DFT results

Formula & Symmetry & System & Theory & Result \\
\hline
SrCaZnP2 & Cmc21 & - & r²SCAN shifted to the HSE06 gap & refractive index in the long-wavelength limit 2.86; electronic contribution to the dielectric constant 8.16; real part of the complex refractive index at 589 nm 3.29; long-wavelength birefringence 0.007; double refraction for 589 nm light 0.117; energy at which direct absorption first reaches 1 per micrometre 1.88 eV \\
LuCoO2 & R-3m, no. 166 & - & r²SCAN+U & shortest Co–O distance 1.85 angstrom; shortest Lu–O distance 2.23 angstrom \\
Rb2AgInCl6 double perovskite & Fm-3m & - & r²SCAN+rVV10 & electron effective mass for density of states calculations 0.30 m0; conduction band effective density of states N_c at 300 K 4.1e+18 cm⁻³; spacing of the two lowest CBs 3.39 eV; m_h* 0.79 m0; hole density-of-states effective mass 5.0 m0; effective density of states in the valence band at 300 K 2.8e+20 cm⁻³ \\
NiPt & I4/mmm & - & r2SCAN & unscreened free-carrier plasma energy ħω_p 5.56 eV; lowest bare plasma energy over all polarisations 4.87 eV; negative of the ratio of the real to the imaginary part of the permittivity at 633 nm 0.87; solar absorptance at zero transmittance 25 %; visible light transmittance of a 10 nm film 20 %; average interband ε₂ between 800 and 2500 nm 60 \\
La6Ni3Cu & P2_1/m, no. 11 & - & r2SCAN & J_s 0.025 T; Fermi-level spin polarization -1 % \\
Mg3Rh4As & I4/mmm, no. 139 & - & r2SCAN & Bader volume averaged over Mg sites 5.0 Å^3; Bader volume averaged over Rh sites 21.0 Å^3; Bader volume averaged over As sites 15.1 Å^3 \\
Y3Zn9Al2 & Immm, no. 71 & - & r2SCAN & ρ × λ (worst axis) 23.3 ×10⁻¹⁶ Ω m² \\
La2Al2Sn & Cmcm, no. 63 & 119Sn Mössbauer spectrum & r2SCAN & Sn Mössbauer isomer shift with respect to CaSnO3 or SnO2 1.81 mm/s; tin quadrupole splitting Δ 0.56 mm/s; main component V_zz of the EFG tensor at Sn -6.65 ×10²¹ V/m²; asymmetry parameter η of the Sn EFG tensor 0.22 \\
Li2RhIn & F-43m, no. 216 & - & r2SCAN & average volume per atom 15.4 Å^3/atom \\
LaPdAuAl2 & P4/nmm, no. 129 & - & r2SCAN & Au 5d electron count per atom (filled states) 9.5; centroid of the occupied Au 5d PDOS (E_F = 0) -5.51 eV; Al 3p electron count per atom (filled states) 2.2; centroid of the occupied Al 3p PDOS (E_F = 0) -2.83 eV \\
Sc3Zn4Al2 & C2/m, no. 12 & - & r2SCAN & net magnetic moment μ 0.08 μB per atom \\
Ba3Mg3Sn8 & Immm & - & r2SCAN & unscreened free-carrier plasma energy ħω_p 3.27 eV; lowest bare plasma energy over all polarisations 2.19 eV; lowest plasmon excitation energy 11.17 eV; solar absorptance at zero transmittance 46 %; visible light transmittance of a 10 nm film 25 %; width of the hyperbolic frequency range 0.00 eV \\
Sc5ZrCu4 & P4/mmm, no. 123 & - & r2SCAN & bulk modulus under hydrostatic loading 86.3 GPa \\
Ba3TaN3Cl2 & P6_3cm, no. 185 & - & r2SCAN & Cl 3p electron count per atom (filled states) 5.7; centroid of the occupied Cl 3p PDOS (E_VBM = 0) -4.21 eV \\
V3Mn3Si2 & R32, no. 155 & - & r2SCAN & free-carrier plasma frequency 3.41 eV; Fermi-surface rms average of v_F 2.86 ×10⁵ m/s; product of electrical resistivity ρ and carrier mean free path λ 12.8 ×10⁻¹⁶ Ω m²; minimum plasma energy ħω_p 3.19 eV; Drude plasma energy (maximum over directions) 3.80 eV; product of resistivity and electron mean free path along the most favourable axis 10.1 ×10⁻¹⁶ Ω m² \\
C7H13EuN2O12 & P-1, no. 2 & - & r²SCAN+rVV10 & shortest H–O distance 0.96 angstrom; shortest H–C distance 1.08 angstrom; shortest C–O distance 1.24 angstrom; shortest N–C distance 1.32 angstrom; shortest Eu–O distance 2.40 angstrom \\
CaLaNi2 & Amm2, no. 38 & - & r2SCAN & unscreened free-carrier plasma energy ħω_p 3.47 eV; lowest bare plasma energy over all polarisations 2.85 eV; solar absorptance at zero transmittance 43 %; visible light transmittance of a 10 nm film 25 %; average interband ε₂ between 800 and 2500 nm 32 \\
ScZrPt6 & P4/mmm & - & r2SCAN & color coordinate L* 80; colour parameter a* 5; CIELAB yellow-blue coordinate b* -5; CIELAB chroma C* 7 \\
Na4PdGeO6 & C2, no. 5 & - & r2SCAN & E above hull 19 meV atom⁻¹; cohesive energy (E_coh) 4.03 eV atom⁻¹; crystal density 4.74 g/cm^3 \\
BaNi6B4 & P-3m1 & - & r2SCAN & bulk modulus B 160 GPa \\
KTlCd2Cl6 & C2/c, no. 15 & - & r²SCAN+rVV10 & shortest Cd–Cl distance 2.47 angstrom; shortest Tl–Cl distance 3.09 angstrom; shortest K–Cl distance 3.10 angstrom \\
RbNpTeSe & R3m, no. 160 & - & r²SCAN+rVV10 & main component V_zz of the EFG tensor at Rb -4.83 ×10²¹ V/m²; asymmetry parameter η of the Rb EFG tensor 0.00; Rb quadrupolar coupling constant C_Q (absolute value) 15.6 MHz; position of the highest-frequency peak in the rubidium NQR spectrum 7.80 MHz; main component V_zz of the EFG tensor at Te 3.12 ×10²¹ V/m²; asymmetry parameter η of the Te EFG tensor 0.41 \\
Pd2CuAg & R-3m & - & r2SCAN & optical dielectric constant (real part, 633 nm) -8.4; imaginary part of the dielectric function at 633 nm 17 \\
KGdPo2 & R-3m, no. 166 & - & r²SCAN+rVV10 & calculated band gap 1.38 eV \\